Simulation summary

## Ta2AlC MAX phase (P63/mmc), Sb substituting for Ta, 1 in 16
vdW-DF-cx results
near-Fermi-level density of states (DOS, window half-width ≈ 0.4 eV): 0.358 states/eV per atom

## Pd4Te (P-421c), (110) surface, 15.2 Å film
optB88-vdW results
near-Fermi-level density of states (DOS, window half-width ≈ 0.2 eV): 0.795 states/eV per atom

## LuTeH (P-6m2), (11-20) surface, 5.8 Å film
r2SCAN+D3(BJ)-ATM+SOC results
VBM depth below vacuum: 4.61 eV

## orthorhombic GaOSc3(110) slab (No. 63), 6.4 Å thick
SevenNet-l3i5 (machine-learned potential) results
surface energy: 0.86 J/m²